DFT results

At the r²SCAN+rVV10 level, NiY6Te2 (P-62m) (remark: metallic, and in good metals electrons carry most of the heat) shows a bulk/shear modulus ratio of 1.68, a longitudinal wave velocity of 4.39 km/s, a shear-wave speed c_s of 2.53 km/s, an average sound velocity of 2.81 km/s, a Debye temperature (Θ_D) of 281 K and a glass limit of κ_lat of 0.59 W/mK. According to r2SCAN meta-GGA, SnAg2Ba5 (I4/mcm) (remark: metallic, and in good metals electrons carry most of the heat) has a bulk/shear modulus ratio of 2.32, a longitudinal wave velocity of 2.48 km/s, a shear-wave speed c_s of 1.30 km/s, an average sound velocity of 1.45 km/s, a Debye temperature (Θ_D) of 125 K and a glass limit of κ_lat of 0.24 W/mK. At the r2SCAN meta-GGA level, Pt12PdV3 (P4/mmm) (remark: metallic, and in good metals electrons carry most of the heat) shows a bulk/shear modulus ratio of 2.50, a longitudinal wave velocity of 4.60 km/s, a shear-wave speed c_s of 2.35 km/s, an average sound velocity of 2.63 km/s, a Debye temperature (Θ_D) of 319 K and a glass limit of κ_lat of 0.86 W/mK. At the r2SCAN meta-GGA level, Sn2Na6S7 (C2/c) shows a bulk/shear modulus ratio of 2.50, a longitudinal wave velocity of 3.76 km/s, a shear-wave speed c_s of 1.92 km/s, an average sound velocity of 2.15 km/s, a Debye temperature (Θ_D) of 220 K and a glass limit of κ_lat of 0.50 W/mK. According to r²SCAN+rVV10, BaSb (P-6m2) has a bulk/shear modulus ratio of 1.85, a longitudinal wave velocity of 3.20 km/s, a shear-wave speed c_s of 1.79 km/s, an average sound velocity of 2.00 km/s, a Debye temperature (Θ_D) of 170 K and a glass limit of κ_lat of 0.31 W/mK. According to r²SCAN+rVV10, Tl2S (P31m) has a bulk/shear modulus ratio of 2.09, a longitudinal wave velocity of 2.09 km/s, a shear-wave speed c_s of 1.13 km/s, an average sound velocity of 1.26 km/s, a Debye temperature (Θ_D) of 122 K and a glass limit of κ_lat of 0.26 W/mK. At the r2SCAN meta-GGA level, Mn4Ta5P4 (I4/m) (remark: metallic, and in good metals electrons carry most of the heat) shows a bulk/shear modulus ratio of 1.71, a longitudinal wave velocity of 5.58 km/s, a shear-wave speed c_s of 3.20 km/s, an average sound velocity of 3.55 km/s, a Debye temperature (Θ_D) of 444 K and a glass limit of κ_lat of 1.2 W/mK. At the r²SCAN+rVV10 level, Ag2ScAlTe4 (I-4) shows a bulk/shear modulus ratio of 4.70, a longitudinal wave velocity of 3.40 km/s, a shear-wave speed c_s of 1.39 km/s, an average sound velocity of 1.57 km/s, a Debye temperature (Θ_D) of 147 K and a glass limit of κ_lat of 0.34 W/mK. At the r2SCAN meta-GGA level, KH4F5 (I4_1/a) shows a bulk/shear modulus ratio of 2.12, a longitudinal wave velocity of 3.55 km/s, a shear-wave speed c_s of 1.91 km/s, an average sound velocity of 2.13 km/s, a Debye temperature (Θ_D) of 275 K and a glass limit of κ_lat of 0.77 W/mK. According to r²SCAN+rVV10, C10H7Br3N2O (P-1) has a bulk/shear modulus ratio of 2.22, a longitudinal wave velocity of 2.97 km/s, a shear-wave speed c_s of 1.58 km/s, an average sound velocity of 1.76 km/s, a Debye temperature (Θ_D) of 227 K and a glass limit of κ_lat of 0.64 W/mK. According to r²SCAN+rVV10, GaGeSb (P-3m1) (remark: metallic, and in good metals electrons carry most of the heat) has a bulk/shear modulus ratio of 1.61, a longitudinal wave velocity of 4.41 km/s, a shear-wave speed c_s of 2.57 km/s, an average sound velocity of 2.85 km/s, a Debye temperature (Θ_D) of 284 K and a glass limit of κ_lat of 0.60 W/mK. At the r2SCAN meta-GGA level, In2YLa3 (Pmc2_1) (remark: metallic, and in good metals electrons carry most of the heat) shows a bulk/shear modulus ratio of 2.11, a longitudinal wave velocity of 3.30 km/s, a shear-wave speed c_s of 1.78 km/s, an average sound velocity of 1.99 km/s, a Debye temperature (Θ_D) of 187 K and a glass limit of κ_lat of 0.38 W/mK. At the r²SCAN+rVV10 level, AlNaRb2Cl6 (Fm-3m) shows a bulk/shear modulus ratio of 1.69, a longitudinal wave velocity of 4.23 km/s, a shear-wave speed c_s of 2.43 km/s, an average sound velocity of 2.70 km/s, a Debye temperature (Θ_D) of 274 K and a glass limit of κ_lat of 0.59 W/mK. At the r2SCAN meta-GGA level, V7B4C4 (Immm) (remark: metallic, and in good metals electrons carry most of the heat) shows a bulk/shear modulus ratio of 1.34, a longitudinal wave velocity of 10.2 km/s, a shear-wave speed c_s of 6.27 km/s, an average sound velocity of 6.92 km/s, a Debye temperature (Θ_D) of 1000 K and a glass limit of κ_lat of 3.0 W/mK. At the r2SCAN meta-GGA level, AgPd2B (R-3m) (remark: metallic, and in good metals electrons carry most of the heat) shows a bulk/shear modulus ratio of 3.48, a longitudinal wave velocity of 4.31 km/s, a shear-wave speed c_s of 1.97 km/s, an average sound velocity of 2.22 km/s, a Debye temperature (Θ_D) of 273 K and a glass limit of κ_lat of 0.79 W/mK. At the r²SCAN+U level, MnOF (C2/m) shows a bulk/shear modulus ratio of 2.21, a longitudinal wave velocity of 6.72 km/s, a shear-wave speed c_s of 3.57 km/s, an average sound velocity of 3.99 km/s, a Debye temperature (Θ_D) of 531 K and a glass limit of κ_lat of 1.5 W/mK. At the r2SCAN meta-GGA level, InAu4La2Ge3 (P-4m2) (remark: metallic, and in good metals electrons carry most of the heat) shows a bulk/shear modulus ratio of 2.87, a longitudinal wave velocity of 3.61 km/s, a shear-wave speed c_s of 1.76 km/s, an average sound velocity of 1.98 km/s, a Debye temperature (Θ_D) of 211 K and a glass limit of κ_lat of 0.51 W/mK. At the r2SCAN meta-GGA level, Ti2NbP2 (P4/mbm) (remark: metallic, and in good metals electrons carry most of the heat) shows a bulk/shear modulus ratio of 1.77, a longitudinal wave velocity of 7.16 km/s, a shear-wave speed c_s of 4.07 km/s, an average sound velocity of 4.52 km/s, a Debye temperature (Θ_D) of 549 K and a glass limit of κ_lat of 1.4 W/mK. At the r2SCAN meta-GGA level, gamma-P3N5 shows a bulk/shear modulus ratio of 1.13, a longitudinal wave velocity of 9.38 km/s, a shear-wave speed c_s of 5.97 km/s, an average sound velocity of 6.57 km/s, a Debye temperature (Θ_D) of 927 K and a glass limit of κ_lat of 2.7 W/mK. At the r²SCAN+rVV10 level, CaLa2Bi9 (P4/mmm) (remark: metallic, and in good metals electrons carry most of the heat) shows a bulk/shear modulus ratio of 4.02, a longitudinal wave velocity of 2.74 km/s, a shear-wave speed c_s of 1.18 km/s, an average sound velocity of 1.34 km/s, a Debye temperature (Θ_D) of 127 K and a glass limit of κ_lat of 0.29 W/mK. According to r2SCAN meta-GGA, Er2OS2 (P2_1/c) has a bulk/shear modulus ratio of 2.07, a longitudinal wave velocity of 4.78 km/s, a shear-wave speed c_s of 2.59 km/s, an average sound velocity of 2.89 km/s, a Debye temperature (Θ_D) of 325 K and a glass limit of κ_lat of 0.79 W/mK. According to r²SCAN+rVV10, Eu2(C4O4)2(C2O4)·4H2O (P2_1/c) has a bulk/shear modulus ratio of 1.62, a longitudinal wave velocity of 4.09 km/s, a shear-wave speed c_s of 2.38 km/s, an average sound velocity of 2.64 km/s, a Debye temperature (Θ_D) of 352 K and a glass limit of κ_lat of 0.99 W/mK. At the r²SCAN+rVV10 level, Sn2MgK2S6 (C2/m) shows a bulk/shear modulus ratio of 1.69, a longitudinal wave velocity of 4.77 km/s, a shear-wave speed c_s of 2.74 km/s, an average sound velocity of 3.05 km/s, a Debye temperature (Θ_D) of 312 K and a glass limit of κ_lat of 0.67 W/mK. According to r2SCAN meta-GGA, Ru3NdB2 (P6/mmm) (remark: metallic, and in good metals electrons carry most of the heat) has a bulk/shear modulus ratio of 2.10, a longitudinal wave velocity of 6.22 km/s, a shear-wave speed c_s of 3.36 km/s, an average sound velocity of 3.75 km/s, a Debye temperature (Θ_D) of 470 K and a glass limit of κ_lat of 1.3 W/mK.